Calculated properties

InSiS3 (P-31m) / rev-vdW-DF2 / electron effective mass: 0.19 m_0